Simulation summary

formula  symmetry  method  formation energy from the elements [eV/atom]
monoclinic iron cobalt nickel boride (Fe2CoNiB4)  Pm  DFT (PBEsol)  -0.43
triclinic ordered Al1.25In0.75O3  P1  DFT (PBE)  -2.38